Calculated properties

La5Ni2Sn (Cmcm) | r2SCAN meta-GGA | enthalpy of formation -0.3 eV/atom
Sr2Fe3O3Se2 (Pbam) | r2SCAN meta-GGA | enthalpy of formation -1.7 eV/atom
indium gallium bromide (In3GaBr4) (Cmcm) | r2SCAN+rVV10 | enthalpy of formation -0.7 eV/atom
lithium neodymium ruthenium oxide (LiNd2RuO6) (P2_1/c) | r2SCAN meta-GGA | enthalpy of formation -2.7 eV/atom